β-Ga2O3 in C2/m, K on Ga's site, on the Ga site with 4 O neighbours at a mean 1.84 Å, net spin 4 μB at charge +2 and 3 μB at charge +1, in a metastable form at charge +1
functional: HISS
remark: the same atoms are lower as another defect; the spin is unsure; such values missed their lab check
relaxation energy in charge state +2, from the equilibrium geometry of charge state +1: 1.32 eV
HR factor, q = +2, starting at the q = +1 geometry: 34
effective mode energy in charge state +2, one-dimensional +2/+1 configuration coordinate: 33 meV
relaxation energy in charge state +1, from the equilibrium geometry of charge state +2: 1.41 eV
HR factor, q = +1, starting at the q = +2 geometry: 35
effective mode energy in charge state +1, one-dimensional +2/+1 configuration coordinate: 36 meV

the aqueous oxidation of the Ge-Ge bond of Ge(OGeH3)(GeH3)2-GeH3 (a cluster model of germanium under its native oxide) by H2O2, 3 further explicit waters, etchant at 1 mol/L, one-step oxidation
functional: r2SCAN-D4/SMD//B3LYP-D4
remark: this method missed its lab check; another saddle is lower in this method; ωB97M-V's barriers for Ge and SiGe are far above those from measured etch rates
ΔG‡(25 °C, largest rise from reactants or any earlier minimum): 109.5 kJ/mol
per-bond log10 TST rate (rate in s⁻¹) for 1 M etchant at T = 25 °C: -6.4

(2×1)-reconstructed Si₀.₅Ge₀.₅(100) surface with every dimer atom capped by a single H, after adsorbing 13.1 × 10¹⁴ O atoms/cm², 1.23 nm² surface cell
functional: RPBE//r2SCAN+rVV10
remark: a rebuilt layer, which a real surface needn't reach; one random arrangement of the alloy; r2SCAN+rVV10 missed its lab check on level shifts
vacuum-level shift ΔE_vac from the unmodified surface, with the slab-interior potential as reference: 0.37 eV

monoclinic hafnium oxide in No. 14, Zr-Y pair (ZrHf–YHf), charge +1, spin 1, about C1 symmetry, nucleus: Zr with 7 O at 2.00 to 2.27 Å, part of the defect, 3.65 Å from the atom with the most spin
functional: PBEsol on HSE06 geometries
remark: the isotropic part is numerically unsure by about 3 MHz; the isotropic part lacks core polarization
⁹¹Zr isotropic hyperfine coupling constant: 0.52 MHz

amorphous oxide with a metal composition of In:Ga:Zn = 2:3:1, O atom (bonded to 1 In and 2 Ga at 1.82 to 2.10 Å), non-defective cell, melt-quench realization 7
functional: DFT (r2SCAN)
remark: such values missed their lab check; a learned potential made the glass
C_Q(¹⁷O): 5.16 MHz
quadrupole asymmetry parameter η: 0.45

Bi-doped Σ7 (321)[-111] symmetric tilt grain boundary in fcc Cu, 0.96 nm² per solute atom
functional: RPBE
remark: only its sign in r2SCAN was checked against measurements
change in Griffith work of interfacial separation per solute atom (Rice-Wang, negative if embrittling), solute at the energetically preferred site on either fracture surface: -1.55 eV

tetragonal tin in No. 141, β-Sn structure, uniaxial tension along [110], other stress components relaxed
functional: DFT (r2SCAN)
spacing of the Sn-Sn neighbours stretched most by the load at 12.5% strain in tension: 3.171 Å
spacing of the Sn-Sn neighbours stretched most by the load at 15% strain in tension: 3.186 Å

single Co interstitial in a-C:H with 36% H content, q = -1, midgap Fermi level, mean over the most stable site in each supercell
functional: PBEsol on r2SCAN geometries
remark: not checked against measurements; the glass is a bond-switching model; an electronic state is unsure; the glass settled further in some cells; this method may prefer other sites
solution energy with respect to elemental bulk Co: 2.31 eV
solution energy relative to a free Co atom: -3.51 eV

molybdenum disulfide, PKA on the S sublattice, 2H phase, CN = 3 (Mo), 150-atom supercell, T = 0 K, r2SCAN+rVV10 lattice parameters, v₀ ∥ [0.7 0.3 -1 0.48], 31° from a bond axis, miss distance 0.8 Å to the S atom 4.4 Å ahead, single MD trajectory, 51.4 eV PKA
functional: r2SCAN molecular dynamics
PKA displacement at t = 3.88 fs: 0.67 Å
PKA displacement at t = 5.25 fs: 0.89 Å
PKA displacement at t = 8.29 fs: 1.33 Å
PKA displacement at t = 11.81 fs: 1.75 Å
PKA displacement at t = 17.3 fs: 2.38 Å
PKA displacement at t = 26.81 fs: 3.36 Å

bare cubic TaN(100), distorted, N atom (bonded to 2 N, and to Ta of the surface) of intact adsorbed benzotriazole, coverage 0.65 per nm²
functional: PBEsol ΔSCF on r2SCAN+rVV10 geometries
remark: not checked against measurements; the thin slab distorts; the surface is metastable, as it has a lower form; the slab is probably too thin, so it may be 0.4 eV off
core-level N 1s binding-energy shift (relative to N bonded to 2 N in gaseous benzotriazole, after adding the adsorbate-free surface's work function): -3.42 eV

gaseous CrI3, name: chromium triiodide
functional: G0W0@ωB97X-D3(BJ)//ωB97X-D3(BJ)
remark: not checked against measurements
BE of occupied level 1 (levels counted from the highest, degeneracies grouped): 9.4 eV
BE of occupied level 2 (levels counted from the highest, degeneracies grouped): 9.4 eV
BE of occupied level 3 (levels counted from the highest, degeneracies grouped): 9.7 eV
BE of occupied level 4 (levels counted from the highest, degeneracies grouped): 10.2 eV
BE of occupied level 5 (levels counted from the highest, degeneracies grouped): 10.5 eV
BE of occupied level 6 (levels counted from the highest, degeneracies grouped): 10.5 eV

hydroxylated α-Al₂O₃(0001) surface with 15.3 bridging OH groups per nm², O atom (in a molecule with no bond to the surface; bonded to C and Hf; one of 4 alike) of intact adsorbed Hf(OtBu)4, surface coverage 0.73 nm⁻²
functional: r2SCAN+rVV10
O–C bond length: 1.41 Å
O–Hf bond length: 1.92 Å
vertical offset Δz from the highest non-H atom of the pre-adsorption surface: 4.4 Å

product complex of the gas-phase ligand exchange Cu(dmap)2 + SiH(CH3)3 → CuH(dmap) + Si(CH3)3(OCH(CH2N(CH3)2)(CH3)), doublet; dmap: 1-dimethylamino-2-propoxide
functional: PW6B95-D3(BJ)//ωB97X-D3(BJ)
remark: not checked against measurements
enthalpy relative to the separated reactants at 298 K: -49.5 kJ/mol

amorphous SiO₂ with 4.1 OH groups per square nanometer, reaction O-H* + O-V(NMe2)3* → (O)2V(NMe2)2* + HNMe2 (later ligand exchange; following O-H* + V(NMe2)4 → O-V(NMe2)3* + HNMe2; the grafted V is bonded to one O of the surface), 1.45 nm² surface cell
functional: r2SCAN+rVV10
remark: not checked against measurements; one patch of a glass that a learned potential made
ΔE_rxn (separated products): 0.69 eV
energy change of reaction to the separated products at the most favorable site identified: 0.52 eV
energy of reaction to the adsorbed products (desorption not included): -0.05 eV
product desorption energy: 0.74 eV

S-substituted NiAl(100) (Al-terminated, one Al → S, site depth 2.9 Å)
functional: r2SCAN+rVV10 on rescaled rev-vdW-DF2 geometries
remark: the same calculation in rev-vdW-DF2 missed its lab check on pure metals; the clean slab may be magnetic; run without spin, though it may be magnetic
formation energy of substitutional S on the Al site relative to H₂S(g) − H₂(g) and Al(s): 2.35 eV

H-passivated Si(110) with a single H on every outermost Si atom, reaction Si-H* + AlMe3 → Si-AlMe2* + CH4 (ligand exchange on a hydrogen-ended surface), 1.25 nm² supercell
functional: transition-state theory on r2SCAN+rVV10
remark: not checked against measurements
log10 of the pseudo-first-order rate constant (s⁻¹) for reaction of a free site with the gas at 1 Torr and 100 °C: -8.8
log10 of the pseudo-first-order rate constant (s⁻¹) for reaction of a free site with the gas at 1 Torr and 200 °C: -6.9
log10 of the pseudo-first-order rate constant (s⁻¹) for reaction of a free site with the gas at 1 Torr and 300 °C: -5.6
log10 of the pseudo-first-order rate constant (s⁻¹) for reaction of a free site with the gas at 1 Torr and 400 °C: -4.7
log_10 k(100 °C) for barrier crossing by the adsorbed reactant (k in s⁻¹): -1.4
log_10 k(200 °C) for barrier crossing by the adsorbed reactant (k in s⁻¹): 1.6

the reactant complex of the gas-phase oxidative addition Rh(EtCp) + CH3OH → RhH(CH3O)(EtCp), triplet
functional: ωB97M-V//ωB97X-D3(BJ)
remark: not checked against measurements
enthalpy relative to the separated reactants at 298 K: -65.7 kJ/mol

a single W adatom at a B step (with a triangular microfacet) of Al(111)
functional: RPBE
remark: the same calculation in r2SCAN+rVV10 missed its lab check on metal adatoms; the adatom is metastable, as it's lower once it enters or rearranges the surface; the adatom is partly embedded, or the surface buckles under it
E_ads at the step foot (vs. free atom, negative = bound): -5.306 eV

amorphous In-Ga oxide (In:Ga = 1:1), In atom (with a share of the trapped electrons; neighbours O at 2.09, 2.13, 2.16 and 2.33 Å; nearest metal In at 3.02 Å; 4.16 Å from the defect) at interstitial H (charge -1; as a hydroxyl; nearest metals Ga at 2.3 Å, In at 2.6 Å, In at 2.7 Å, Ga at 2.7 Å and Ga at 2.7 Å)
functional: LAK on r2SCAN geometries
remark: such values missed their lab check, which had only other elements; a learned potential made the glass; metals trap two of the electrons, and in HSE06 such forms are almost never as stable as charge +1; includes a lasting rearrangement of the glass; the sign means little, as η is near 1
¹¹⁵In NQCC (C_Q): -208 MHz
quadrupole asymmetry parameter η: 0.97

amorphous oxide with a metal composition of In:Ga:Zn = 2:1:2, O atom (bonded to 1 In, 1 Ga and 2 Zn; 3.32 Å from the defect) at interstitial H (charge +1; as a hydroxyl; nearest metals In at 2.6 Å, Zn at 2.7 Å, In at 2.7 Å, Ga at 2.7 Å and In at 3.0 Å)
functional: LAK on r2SCAN geometries
remark: such values missed their lab check; a learned potential made the glass; the sign means little, as η is near 1
C_Q(¹⁷O): -3.56 MHz

non-crystalline GeSe, reaction Ge-Se + CH3OH → Ge-OCH3 + H-Se of one molecule with one Ge-Se bond, at one 2.41 Å bond picked for a low transition state and for a low product, with the attacked Ge bonded to 1 Se and 3 Ge, and the leaving Se to 2 Ge at an angle of 113° to the bond
functional: transition-state theory on r2SCAN+rVV10
remark: not checked against measurements; a learned potential made the glass; the attacked bond doesn't fully break; no tunnelling or back reaction
log₁₀ A (pre-exponential factor A in s⁻¹, with zero-point correction, 25 °C): 15.0
log₁₀ of the elementary-step rate constant in s⁻¹ once the molecule has reached the bond, at 400 °C: 1.4
lg r at 400 °C (reaction frequency r per bond in s⁻¹, gas uptake equilibrated at 1 bar): -1.3
log₁₀ A (pre-exponential factor A in s⁻¹, with zero-point correction, 400 °C): 13.6
log₁₀ of the elementary-step rate constant in s⁻¹ once the molecule has reached the bond, at 900 °C: 6.2
lg r at 900 °C (reaction frequency r per bond in s⁻¹, gas uptake equilibrated at 1 bar): 1.5

wurtzite zinc oxide in No. 186, Ru replacing Zn (RuZn), total spin moment of 4 μB in the +2 charge state and 5 μB in the +1 charge state, with a metastable structure in the +2 charge state
functional: DD-r2SCAN
remark: a lower electronic state was found; one vibration describes it poorly; such barriers missed their lab check, and real ones can be far lower
electron capture barrier E_b (classical, CCD, initial charge state q = +2): 0.00 eV
nonradiative electron capture barrier in the Marcus approximation, charge state +2 before capture: 0.00 eV
classical hole capture barrier at charge +1 from the configuration coordinate diagram: 0.07 eV
Marcus barrier for hole capture in charge state +1: 0.04 eV

zinc-blende CdS in F-43m, Pd on Cd's site
functional: DFT (r2SCAN)
remark: the spin is unsure
no. of unpaired electrons for defect charge +1: 3
no. of unpaired electrons for defect charge 0: 2
no. of unpaired electrons for defect charge -1: 1
local magnetic moment on the Pd atom in charge state +1, within its PAW sphere: 1.16 μB
local magnetic moment on the Pd atom in charge state 0, within its PAW sphere: 1.00 μB
local magnetic moment on the Pd atom in charge state -1, within its PAW sphere: 0.63 μB

2H-WS2 in P63/mmc, Cl on S's site next to Ta on W's site, 2H polytype, at the measured lattice, charge 0
functional: DFT (r2SCAN)
remark: such values missed their lab check, which had only other elements
S 2p XPS binding energy shift from the pristine host (initial-state approximation, one atom 2.5 Å away from the defect center): -0.21 eV
S 2p core-electron binding energy shift ΔCEBE referenced to defect-free bulk (initial-state model, mean of 2 atoms at a distance of 2.6 Å from the defect centre): -0.29 eV
W 4f core-electron binding energy shift ΔCEBE referenced to defect-free bulk (initial-state model, mean of 2 atoms at a distance of 2.6 Å from the defect centre): 0.17 eV
initial-state ΔE_B(S 2p) w.r.t. perfect crystal (avg. of 2 atoms at r = 3.4 Å from defect center, lower-valued of 2 site types at this r): -0.28 eV
initial-state S 2p core-level binding energy shift relative to the pristine crystal for an atom 3.4 Å from the defect center (higher value of 2 inequivalent site types at that distance): 0.04 eV
W 4f core-electron binding energy shift ΔCEBE referenced to defect-free bulk (initial-state model, mean of 2 atoms at a distance of 3.4 Å from the defect centre): -0.08 eV

surface reaction Al(CH₃)_ad → Al_ad + CH₃_ad on Pt(111)
functional: non-spin-polarized r2SCAN+rVV10//rev-vdW-DF2
remark: the same calculation in rev-vdW-DF2 missed its lab check; these minima needn't be the lowest
forward activation energy from the local minimum immediately preceding the transition state: 0.074 eV
reverse reaction barrier, E_b,rev, from the minimum reached by downhill relaxation from the TS to the product side: 0.410 eV

Ru(0001) with a (2×2) O adlayer at quarter-monolayer coverage in hcp hollows, band of the in-plane vibration of H bonded to three Ru (the lower in wavenumber of 2 such; one mode per cell) at the reacting site after the step MeOH → OMe* + H* (MeOH dissociates at a bond to H), cell area 1.0 nm²
functional: r2SCAN+rVV10
remark: not checked against measurements; the product may have lower forms
IR intensity per cell with the field normal to the surface: 0.0 km/mol

zincblende gallium arsenide, vacancy-C pair (VAs–CAs), charge -1, spin 1/2, about C1 symmetry, nucleus: Ga with 4 As at 2.45 to 2.48 Å, 4.09 Å from the atom with the most spin
functional: hybrid DFT (HSE06)
remark: this charge is never the stable one; the isotropic part lacks core polarization
⁶⁹Ga principal hyperfine coupling constant (smallest in magnitude): 155 MHz
⁶⁹Ga principal hyperfine coupling constant (second largest in magnitude): 157 MHz
⁶⁹Ga principal hyperfine coupling constant (largest in magnitude): 174 MHz

pseudomorphic Si₀.₅Ge₀.₅/Si(001), Si atom (bonded to 3 Si at 2.35 to 2.42 Å; 2.1 Å from the defect's centre; 2.0 Å into the Si from the interface) at a Si vacancy (charge -2; 3.4 Å into the Si from the interface) in a stack
functional: r2SCAN ΔSCF on HSE06 geometries
remark: atoms' shifts narrowly missed their lab check; one small model of the interface; the frozen core made Si's shifts 12% too large in test molecules
Si 2p core-level shift relative to the same atom in the defect-free structure: -0.90 eV

TiN(100) with O on N sites, 5.6 per nm², starting from the bare surface, recoil ejection of TiO from the surface, outward-normal kick to the whole TiO group incl. shared ligands, 3 Ti-N, 1 Ti-O and 4 O-Ti bonds to the surface, Ti 0.27 Å below the highest atom, 0.71 nm² cell, 0 K, one trajectory, 11.17 eV recoil
functional: r2SCAN molecular dynamics
outward z-displacement of TiO at time 101.69 fs: 3.51 Å
outward z-displacement of TiO at time 132.32 fs: 4.01 Å
outward z-displacement of TiO at time 166.22 fs: 4.53 Å

amorphous oxide with a metal composition of In:Ga:Zn = 3:2:1, O atom (bonded to 2 In and 1 Ga; 3.98 Å from the defect) at interstitial H (charge +1; as a hydroxyl; nearest metals Zn at 2.3 Å, Ga at 2.4 Å, In at 2.6 Å, Ga at 3.0 Å and In at 3.0 Å)
functional: DFT (r2SCAN)
remark: not checked against measurements; a learned potential made the glass; without the cell's charged background, about 0.2 eV higher per unit of positive charge; with the core hole its sign may differ
O 1s binding energy shift without final-state effects, relative to the O average in the defect-free film: -0.02 eV
defect-induced initial-state shift in the O 1s binding energy of the same atom: 0.03 eV

CuAu-I ordered In₀.₅Ga₀.₅As, interstitial Br (Brᵢ) diffusion, an ordered alloy, path: the lowest for long-range travel within one plane, charge +1
functional: hybrid DFT (HSE06)
remark: a rival form or path lies close; not checked against measurements
migration volume (positive if pressure raises the barrier): 4.7 Å³
∂E_m/∂ε_biax in the (001) plane, tensile strain positive: -69 meV/%
smallest (signed) strain coefficient of the migration barrier over all orientations, uniaxial tension along tetragonal [100]: -85 meV/%
largest (most positive) strain coefficient of the migration barrier over all orientations, uniaxial tension along tetragonal [100]: 17 meV/%

F-terminated m-HfO₂(-111) (18.3 F nm⁻²), reaction Hf(dmae)* + F* + Hdmae(g) → Hf(dmae)2* + HF(g) (dmae = 2-dimethylaminoethoxide) at a top Hf atom (originally bonded to 6 F; already out on the surface, 6.3 Å from its lattice site), 1.31 nm² cell of a rebuilt version of the surface
functional: r2SCAN+rVV10
remark: not checked against measurements; includes a rearrangement of the surface; the last uptake includes an O atom's return to its site; the surface has many rebuilt forms, and lower ones may exist; the surface is metastable, as it has a lower form
reaction energy of the ligand's uptake: -0.86 eV